DFT results

Compound & Space group & System & Method & Result \\
\hline
DyPaO4 & I41/a & (211) surface & DFT-r2SCAN & specific surface energy 1.19 J/m² \\
Zr$_2$Re$_7$N$_{14}$ & No. 63 & - & DFT-r2SCAN & density 10.54 g/cm3; energy relative to the most stable decomposition products -20 meV atom⁻¹; cohesive energy per atom 6.20 eV atom⁻¹; total DOS at the Fermi energy 0.10 per eV per atom \\
Cu$_2$SiTe$_3$ & No. 9 & - & DFT-HSE06 & mean atomic volume 26.3 A^3/atom \\
Th$_4$O$_7$ & No. 227 & (1 1 1) facet & r²SCAN+rVV10 & specific surface energy 1.10 J/m² \\
Mg$_{15}$Hf$_{16}$GeN$_{32}$ & No. 115 & - & r²SCANh & E$_{form}$ -1.62 eV atom⁻¹ \\
TlSr$_2$NbO$_6$ & No. 14 & - & DFT-r2SCAN & E$_{form}$ -2.60 eV atom⁻¹ \\
KCuZnTiSe$_3$S & No. 40 & - & DFT-r2SCAN & density 3.90 g/cm3; energy relative to the most stable decomposition products 33 meV atom⁻¹; cohesive energy per atom 3.77 eV atom⁻¹ \\
Cs$_2$C$_2$O$_4$ (dicesium oxalate) & No. 55 & (2 0 1) facet & DFT-r2SCAN & specific surface energy 0.19 J/m² \\
MgPdTe$_2$ & No. 123 & - & r²SCAN+rVV10 & modulus of elasticity in shear 31 GPa; modulus of elasticity 82 GPa \\
HoZnPO & R-3m & - & DFT-r2SCAN & density 7.13 g/cm3; energy relative to the most stable decomposition products -36 meV atom⁻¹ \\
MgZnO$_2$ & No. 141 & - & DFT-r2SCAN & modulus of elasticity in shear 101 GPa; modulus of elasticity 255 GPa \\
Zr$_2$TiMoSi$_2$ & No. 115 & (1 1 0) facet & DFT-r2SCAN & specific surface energy 2.34 J/m² \\